Simulation summary

We ran HSE06+D3(BJ) on ordered Mo0.5W0.5Se1.75S0.25 (space group Cm, No. 8) and found that its enthalpy of mixing ΔH_mix from the P-6m2 end members MoWSe4 and MoWS4 is 6.533 meV atom⁻¹.